Calculated properties

compound	space group	case	method	remark	result
amorphous Ga-Zn-O with Ga:Zn = 5:1	-	O atom (bonded to 2 Ga and 1 Zn; 3.01 Å from the defect) at an O vacancy with one H 2.4 Å away (charge -1; as H on metal; the missing O was bonded to 3 Ga; the metals nearest to the vacant site are Ga at 1.5 Å, Ga at 1.7 Å, Ga at 2.1 Å, Ga at 3.1 Å and Zn at 3.4 Å)	r2SCAN	not checked against measurements; a learned potential made the glass; metals trap two of the electrons; without the cell's charged background, about 0.2 eV higher per unit of positive charge; with the core hole its sign may differ	initial-state chemical shift of the O 1s binding energy from its mean in the defect-free film -0.31 eV; ΔE$_{B}$(O 1s, initial state) with respect to the same site in the defect-free cell -0.05 eV
β-Ga$_{2}$O$_{3}$	-	beryllium-tin pair (Be$_\text{Ga}$–Sn$_\text{Ga}$), charge 0, on the Ga site with 4 O at 1.84 to 1.87 Å and the Ga site with 6 O at 1.94 to 2.08 Å, atom: Sn with 6 O at 2.02 to 2.12 Å, part of the defect	r2SCAN ΔSCF	such values missed their lab check, which had only other elements	ΔE$_{B}$(Sn 3d) relative to Sn_Ga (q = +1) -0.43 eV; initial-state Sn 3d binding-energy shift with respect to the Sn_Ga defect with charge +1 -0.42 eV; final-state screening term in ΔE$_{B}$(Sn 3d) relative to Sn_Ga(q = +1) -0.01 eV
clean InAs(111)B-(2×2) surface	-	reaction Si2H6(g) → SiH3* + SiH3* (dissociative adsorption) at two atoms of one trimer (bare As and bare As), A = 1.92 nm² per surface cell	transition-state theory on rev-vdW-DF2//r2SCAN+rVV10	r2SCAN+rVV10 missed its lab check on barriers	log10 of the reaction rate per free site in s⁻¹ from the gas at 1 Torr and 400 °C -8.6; log10 of the reaction rate per free site in s⁻¹ from the gas at 1 Torr and 550 °C -6.5; log10 of the reaction rate per free site in s⁻¹ from the gas at 1 Torr and 700 °C -5.1; log₁₀ of the first-order rate constant for reaction from the adsorbed state, in s⁻¹, at 400 °C -0.8; log₁₀ of the first-order rate constant for reaction from the adsorbed state, in s⁻¹, at 550 °C 1.6; log₁₀ of the first-order rate constant for reaction from the adsorbed state, in s⁻¹, at 700 °C 3.3
AlN	F-43m	(100) slab, 19.7 Å slab cut with a step profile, in-plane cell lengths 6.18 and 6.18 Å, Al lying 1.89 Å inward of the outermost atom	r2SCAN	may depend on the slab's thickness	QTAIM atomic charge 2.30 e; closest Al-N contact 1.789 Å
clean GaAs(110) surface	-	reaction PH3(g) → PH2* + H* (dissociative adsorption; PH2 goes to the Ga atom and H to the N atom) at two bonded surface atoms (bare Ga and bare N), A = 1.35 nm² per surface cell	rev-vdW-DF2//r2SCAN+rVV10	not checked against measurements	precursor-state adsorption energy before reaction (negative = bound) -0.67 eV; E$_{rxn}$ (product vs. separated reactants) -1.46 eV; energy of reaction from isolated reactants to product, at the best site identified -1.78 eV
pyridine/clean TiC(100)	-	non-dissociative adsorption, θ = 0.82 nm⁻²	r2SCAN+rVV10	-	net Bader charge of the adsorbate 0.00 e; adsorbate-induced work function change -1.04 eV
O at an interstitial site in a-InGaZnO$_{4}$	-	at a site where it rests at charge 0 as a peroxide ion, with O bonded to Ga at 1.86 Å, and O bonded to Zn at 2.01 Å, In at 2.15 Å	HISS	a learned potential made the glass; not checked against measurements, and a related check on crystals missed; a single hole may be bound too weakly; one site in one model; includes a lasting rearrangement of the glass; a lower form of another sort isn't counted	E$_{CBM}$ - E(−2/−1) 2.17 eV; E(−2/−1) - E$_{VBM}$ 1.29 eV
B$_{2}$Zr	P6/mmm	manganese interstitial migration	r2SCAN	-	m_Mn, lowest-energy state 2.01 μB; relaxation volume in the lowest-energy state 23.7 Å3; minimum Mn-B distance in the ground state 1.93 Å
CoSi	P2$_{1}$3	free-standing (100) slab, 1.75 nm thick,, 32 atomic layers, both surfaces ending in Co/Si, truncated 0.87 Å above the next Co/Si layer, ordered top-side H adsorbate layer, 5.2 × 10¹⁴ atoms/cm²	PBEsol on rescaled r2SCAN geometries	functionals differ widely on its moments	maximum atomic magnetic moment 0.52 μB; lowest site magnetic moment (largest moment taken as positive) -0.04 μB; net total of the atom-resolved magnetic moments (33-atom cell) 0.47 μB
H/WSi$_{2}$(112) (tetragonal, Si termination, F precoverage 7.2 nm⁻²)	-	in-plane cell area 1.24 nm²	optB88-vdW//rev-vdW-DF2	the same calculation in rev-vdW-DF2 missed its lab check on clean surfaces; the surface itself rearranges; may include a further rebuilding of the surface	reaction energy of formation from gaseous H$_{2}$ -0.26 eV; change in adsorbate binding energy from the clean surface (positive = weakened, negative = strengthened) 0.32 eV
gaseous Mn(OH)(acac)	-	name: (acetylacetonato)(hydroxo)manganese	binary-encounter-Bethe (BEB) theory on Hartree-Fock orbitals with an ωB97M-V threshold	not checked against measurements	total electron-impact ionization cross section Q$_{ion}$(10 eV) 0.145 Å²; total electron-impact ionization cross section Q$_{ion}$(12 eV) 0.583 Å²; total electron-impact ionization cross section Q$_{ion}$(15 eV) 1.73 Å²; total electron-impact ionization cross section Q$_{ion}$(20 eV) 4.94 Å²; total electron-impact ionization cross section Q$_{ion}$(30 eV) 10.5 Å²; total electron-impact ionization cross section Q$_{ion}$(50 eV) 15.8 Å²
bare (0001)-oriented titanium surface	-	C atom (in C3H7Si; bonded to 3 H and Si) of reacted SiMe3Cl (split into C3H7Si (on Ti), 2 × H (on Ti) and Cl (on Ti)), coverage = 0.84/nm2	PBEsol ΔSCF on r2SCAN+rVV10 geometries	its lab check passed, but had no case like this; other products may be lower	C 1s BE (vs. E$_{F}$, one-point calibration to experiment) 284.45 eV
bilayer of GaSe-type GaInS2 (S-In-Ga-S from the bottom) on SnS2 in AbC BccB stacking	-	stacking order: bottom → top, anions: uppercase, in-plane lattices: strained to match	r2SCAN+rVV10	not checked against measurements	valence-band maximum (VBM) energy referenced to the upper vacuum level, at a fraction 0.28 of the path from Γ to K -6.329 eV; projected weight of the highest-energy valence band state on layer 1 from the bottom 14 %; projected weight of the highest-energy valence band state on layer 2 from the bottom 86 %; E$_{CBM}$ at M w.r.t. the vacuum above the top surface -4.800 eV; CBM weight on layer 1 from the bottom 98 %; CBM weight on layer 2 from the bottom 2 %
amorphous In-Ga-O with In:Ga = 3:1	-	hydroxyl's O at interstitial H (charge +1)	r2SCAN with a full core hole	such values missed their lab check; a learned potential made the glass; some sites aren't minima in HSE06; some sites include a lasting rearrangement of the glass	O K-edge absorption onset averaged over the 3 sites bonded to 1 In and 1 Ga (0.25 Mb threshold, 1 eV broadening, calibrated to the measured ZnO peak) 533.32 eV; spectral center of mass of the oxygen K-edge XAS within 528–548 eV, after 1 eV broadening and alignment to the measured ZnO peak, mean over 33 sites 539.30 eV; O K-edge XANES centroid energy (min. of 33 sites, range 528–548 eV, broadening 1 eV, calibrated to the expt. ZnO peak) 538.81 eV; spectral centre of mass of the O K-edge absorption (528 to 548 eV, 1 eV smearing, calibrated using the measured peak of ZnO, maximum among 33 sites) 540.26 eV; 1σ of the O K-edge XANES centroid (N = 33 sites) 0.32 eV; center of gravity of the O K-edge absorption between 528 and 548 eV, averaged over the 9 sites with 2 In and 1 Ga nearest neighbors (1 eV broadening, calibrated against the experimental ZnO peak) 539.49 eV
decomposition of NbBr$_{5}$* to NbBr$_{4}$* + Br* over silicon-terminated NbSi$_{2}$(10-12) with preadsorbed niobium (16.9 atoms/nm²)	-	in-plane cell area 1.53 nm²	RPBE//rev-vdW-DF2	the surface itself rearranges; a bond is so stretched that an adsorbate may be little more than its pieces; the layer rearranges into a lower form than its reference; an adsorbed state may be short-lived; it may split as it lands; counts from the reactant's rearranged layer; the layer is metastable; only an estimate, as no saddle converged	transition-state energy relative to the adsorbed reactant 0.16 eV
amorphous SiOₓ with x = 1.75 (modelled as Si40O70)	-	one triplet O2 molecule, at one cell's bottleneck, in a ring of 7 Si and 7 O atoms, centred 1.9 Å from the nearest atom of the undisturbed glass, closest contact O to O 2.48 Å, at the transition state	r2SCAN+rVV10	the glass is a bond-switching model; the search can miss sites where the gas takes an electron or reacts	net molecular charge (Bader) -0.04 e; molecular spin population as a fraction of that of the isolated molecule 0.98; bond length r of the molecule 1.225 Å; maximum atomic displacement of the glass 0.89 Å; strain energy E$_{strain}$ of the host glass 0.54 eV